| crystal | symmetry | case | theory | remark | result |
|---|---|---|---|---|---|
| trigonal Si3GeSn2 | P3m1 | neutral V(Ge), 24-atom supercell | revTPSS | doubtful | N(E) within ~0.4 eV of E_F 0.289 states/eV per atom |
| orthorhombic CrGaS2Br2 | Pmm2 | - | LDA | doubtful: the gap is so narrow that the bands may be inverted | electron effective mass 0.25 m0 |
| 3R-MoSSe | R3m | sheet, 2 layers | LDA | - | cleavage energy 0.35 J m-2 |
| hexagonal tantalum diselenide | P6_3/mmc | Bi(Ta), 1 of 8 replaced | r2SCAN | doubtful: it includes the strain energy of another functional's geometry | substitution energy E_sub 3.67 eV |
| manganese aluminate spinel | Fd-3m | neutral V(Mn), 28-atom supercell | r2SCAN | - | average outward displacement of the defect's nearest neighbors 0.071 Å; displacement d_max of the most displaced host atom 0.161 Å |
| W3S4Se2 | Cm | sheet, 1 layer | rev-vdW-DF2 | - | calculated energy gap 1.81 eV |
| ordered InSbTe2.5Se0.5 | - | freestanding sheet | PBEsol | - | average nearest-neighbour interatomic distance 2.895 Å; thickness excluding van der Waals radii 6.988 Å; a-axis lattice constant 4.165 Å; cell parameter along the b axis 7.385 Å; average distance d_avg from Se to the 3 nearest atoms 2.888 Å; average distance d_avg from Te to the 3 nearest atoms 2.945 Å |
| orthorhombic yttrium aluminum silicide YAlSi | Cmcm | (100)-oriented surface, 4.0 Å slab | r2SCAN | - | calculated energy gap 0.00 eV |